r²SCAN predicts that Sn2PbSi (space group P-6m2) (-3% uniaxial strain along [0001]) (remark: doubtful) has an electronic DOS in a window of about ±0.2 eV centered on the Fermi energy of 0.161 states/eV per atom.